Calculated properties

At the PBEsol level, Hg3PbTe4 in Pm-3m shows a formation energy from the elements of -0.1 eV per atom.
At the r²SCAN level, MgHgZn₂Te₄ in #38 shows a formation energy from the elements of -0.6 eV per atom.
According to LDA, SrPtSn in #198 has a formation energy from the elements of -0.8 eV per atom.
According to LDA, Ti₅AgIn₄ in #123 (remark: doubtful: it includes the strain energy of another functional's geometry) has a formation energy from the elements of -0.2 eV per atom.